According to r2SCAN+rVV10, the ligand transfer O* + BF3 → O-BF2* + F*, which hands F to a top Ga atom (originally bonded to 3 O) on bare (010) surface of β-Ga2O3 (A = 1.37 nm² per surface cell) (remark: the surface is metastable, as it has a lower form) has a length of the new F-Ga bond in the product of 1.74 Å and a length of the new B-O bond in the product of 1.45 Å.